Simulation summary

We ran LAK on r²SCAN geometries on cubic ZnS (F-43m) with Br on 1.56% of the S sites (4.0×10²⁰ cm⁻³) (periodic array of neutral dopants, at the undoped r2SCAN lattice, no spin-orbit coupling) (remark: not checked against measurements) and found that its penetration of the Fermi level into the rigid conduction band of the undoped host filled with as many electrons is 0.680 eV and its rigid-band density of states at the Fermi level of the undoped host at the same electron concentration is 1.2e+21 per eV per cm³.
We ran TASK on r²SCAN geometries on bulk AlAs (F-43m) in which 3.12% of the arsenic sites are occupied by selenium (impurity density 6.8×10²⁰ cm⁻³) (periodic array of neutral dopants, at the undoped r2SCAN lattice, no spin-orbit coupling) (remark: not checked against measurements) and found that its penetration of the Fermi level into the rigid conduction band of the undoped host filled with as many electrons is 0.351 eV and its rigid-band density of states at the Fermi level of the undoped host at the same electron concentration is 3.3e+21 per eV per cm³.
When Ia-3 In2O3 with 4.8×10²⁰ Hf atoms/cm³ occupying 1.56% of the In positions (periodic array of neutral dopants, site beside 6 O, at the undoped r2SCAN lattice, site symmetry 2, no spin-orbit coupling) is calculated with TASK on r²SCAN geometries (remark: not checked against measurements; another form is close in energy, and other methods may prefer it), the penetration of the Fermi level into the rigid conduction band of the undoped host filled with as many electrons is 0.758 eV and the rigid-band density of states at the Fermi level of the undoped host at the same electron concentration is 1.1e+21 per eV per cm³.
We ran HSE06 on r²SCAN geometries on ZnSe (F-43m) with I on 3.12% of the Se sites (6.9×10²⁰ cm⁻³) (periodic array of neutral dopants, at the undoped r2SCAN lattice, no spin-orbit coupling) (remark: not checked against measurements; the sampled k-points may miss some valleys) and found that its height of the Fermi level above the conduction band bottom in the undoped crystal with the same free-electron density and a uniform neutralising background is 1.217 eV.
We ran HSE06 on r²SCAN geometries on In2O3 (Ia-3) with Br on 2.08% of the O sites (9.5×10²⁰ cm⁻³) (periodic array of neutral dopants, at the undoped r2SCAN lattice, no spin-orbit coupling) (remark: not checked against measurements) and found that its height of the Fermi level above the conduction band bottom in the undoped crystal with the same free-electron density and a uniform neutralising background is 1.230 eV.
We ran TASK on r²SCAN geometries on Si3Ge (P-4m2) doped with arsenic to 3.8×10²⁰ cm⁻³ (1.04% of the silicon sites) (ordered alloy, periodic array of neutral dopants, site beside 2 Si and 2 Ge, at the undoped r2SCAN lattice, site symmetry mm2, no spin-orbit coupling) (remark: not checked against measurements; another form is close in energy, and other methods may prefer it; the sampled k-points may miss some valleys) and found that its height of the Fermi level above the conduction band bottom in the undoped crystal with the same free-electron density and a uniform neutralising background is 0.350 eV.
When wurtzite CdS (P63mc) with an I-for-S substitution level of 2.78%, 5.5×10²⁰ per cm³ (periodic array of neutral dopants, at the undoped r2SCAN+rVV10 lattice, no spin-orbit coupling) is calculated with LAK on r²SCAN geometries (remark: not checked against measurements), the height of the Fermi level above the conduction band bottom is 0.881 eV.
When CdSe:I (wurtzite, P63mc) with I_Se on 6.25% of the Se sublattice, 1.1×10²¹ cm⁻³ (periodic array of neutral dopants, at the undoped r2SCAN+rVV10 lattice, no spin-orbit coupling) is calculated with DFT (r2SCAN) (remark: not checked against measurements), the penetration of the Fermi level into the rigid conduction band of the undoped host filled with as many electrons is 1.498 eV and the rigid-band density of states at the Fermi level of the undoped host at the same electron concentration is 2.2e+21 per eV per cm³.